Computed values

SevenNet-0 (machine-learned potential) gives NaZn2BO3F2 (space group C2) (at 5 GPa) an enthalpy difference with respect to the R32 structure of -65.10 meV atom⁻¹.